DFT results

formula	symmetry	case	functional	remark	theoretical min. direct gap [eV]	expt.
Cd6ZnS7	R3m	-	B3LYP+SOC	-	2.401	-
tetragonal bismuth oxytelluride	I4/mmm, #139	[001] axis strained uniaxially by +1%	r²SCAN+D3(BJ)	doubtful: the gap is so narrow that the bands may be crossed or inverted	1.509	-
rhombohedral LuNaSSe	R3̄m, #166	-	HSE06	-	3.486	-
hexagonal potassium antimonide	P6₃/mmc, #194	-	WC	-	0.474	band gap 1.1 eV (hexagonal, Na3As type, n-type)
orthorhombic NaLi₅H₄At₂	C222, #21	-	HSE06	-	4.025	-
rhombohedral gallium(III) oxide	R3̄, #148	at p = 6 GPa	HSE06	-	5.111	Ga2O3 (β, C2/m) at ambient pressure: smallest direct gap 4.9 eV (ARPES)
trigonal GaBNP	P3m1, #156	at p = 8 GPa	PBEsol	-	0.600	-
tetragonal CdSiN₂	I4̄2d, #122	-	HSE06	-	3.670	-
tetragonal Sc₂GaAlN₄	I4̄, #82	(001) plane strained biaxially by +2.4%, remaining dimensions unchanged	HSE06	-	4.168	-
PbCO2Cl	C2/m	-2% biaxial strain in the (010) plane	MN15	-	6.113	-
tetragonal Rb₂SeBr₄	I4/mmm, #139	-	HSE06	-	3.041	-
cubic germanium(IV) nitride	I4̄3d, #220	-	HSE06	-	3.479	-